Calculated properties

Al3 Co2 Cu1 (No. 123), Cd-on-Cu substitution (Cd_Cu), 1/4 substitution
functional: BLYP
near-Fermi-level density of states (DOS, window half-width ≈ 0.4 eV): 0.448 states/eV per atom

NbMo11Al4 (I-42m)
functional: SOGGA11
near-Fermi-level density of states (DOS, window half-width ≈ 0.4 eV): 0.435 states/eV per atom

As1 Mn2 P1 (No. 31), neutral As-site vacancy (V_As), 32-atom simulation cell
functional: r2SCAN meta-GGA
near-Fermi-level density of states (DOS, window half-width ≈ 0.4 eV): 0.519 states/eV per atom
near-EF spin polarization: -27.37 %
total magnetization of the cell: 32.44 μB
max. atomic spin moment ms: 3.008 μB

Au1 C2 Si1 Ta4 (No. 187), Cd-on-Au substitution (Cd_Au), 1/4 substitution
functional: OFR2
near-Fermi-level density of states (DOS, window half-width ≈ 0.4 eV): 0.419 states/eV per atom

Mn1 P2 Ti6 (No. 157), vanadium-on-Ti substitution (12-fold site), 1/18 substitution
functional: r²SCAN-L
near-Fermi-level density of states (DOS, window half-width ≈ 0.4 eV): 0.990 states/eV per atom

Ir1 Ru4 (No. 187), Pd-on-Ru substitution (Pd_Ru) (site 1 of 5), 12.5% Pd substitution
functional: HSE06 hybrid DFT
near-Fermi-level density of states (DOS, window half-width ≈ 0.4 eV): 0.663 states/eV per atom

Ti3Cu (Pm-3n), neutral C interstitial, 32-atom cell
functional: r2SCAN meta-GGA
near-Fermi-level density of states (DOS, window half-width ≈ 0.4 eV): 1.028 states/eV per atom

Nb4 Ta3 (No. 139), Mo-on-Ta substitution (Mo_Ta) (site 1 of 2), 1/15 substitution
functional: BEEF-vdW
near-Fermi-level density of states (DOS, window half-width ≈ 0.4 eV): 1.386 states/eV per atom

Ta1 V4 Zr1 (No. 216)
functional: r²SCAN+rVV10
near-Fermi-level density of states (DOS, window half-width ≈ 0.4 eV): 1.625 states/eV per atom

Co9 Fe1 (No. 187)
functional: OFR2
near-Fermi-level density of states (DOS, window half-width ≈ 0.4 eV): 0.930 states/eV per atom
near-EF spin polarization: -62.53 %
max. atomic spin moment ms: 2.516 μB

Ga1 Hf2 N1 (No. 160), neutral Ga-site vacancy (V_Ga), 28-atom simulation cell
functional: HSE03
near-Fermi-level density of states (DOS, window half-width ≈ 0.4 eV): 0.382 states/eV per atom

Bi2 Ca4 Sb1 (No. 122)
functional: DFT-LDA
near-Fermi-level density of states (DOS, window half-width ≈ 0.4 eV): 0.612 states/eV per atom

Zr2VFe3 (R-3m), Ta substituting for Zr, 1 in 8
functional: r2SCAN meta-GGA
remark: doubtful
near-Fermi-level density of states (DOS, window half-width ≈ 0.4 eV): 0.798 states/eV per atom
near-EF spin polarization: 20.13 %
total magnetization of the cell: 16.42 μB
max. atomic spin moment ms: 2.451 μB

Y3 Zn1 (No. 123)
functional: DFT-LDA
near-Fermi-level density of states (DOS, window half-width ≈ 0.4 eV): 1.308 states/eV per atom

Fe6 Mn1 Ni2 Pt1 (No. 99), Co-on-Fe substitution (Co_Fe) (next to 4 Fe and 8 Ni), 16.7% Co substitution
functional: r2SCAN meta-GGA
near-Fermi-level density of states (DOS, window half-width ≈ 0.4 eV): 0.785 states/eV per atom
near-EF spin polarization: -60.93 %
total magnetization of the cell: 21.83 μB
max. atomic spin moment ms: 3.597 μB

YSc2Pd4Zn (R-3m), In substituting for Zn, 1 in 4
functional: optB88-vdW
near-Fermi-level density of states (DOS, window half-width ≈ 0.4 eV): 0.634 states/eV per atom